{"formula": "CaCdOS", "sg": "P63mc", "xc": "MACE-MPA-0 (machine-learned potential)", "enthalpy of formation [eV per atom]": -1.78}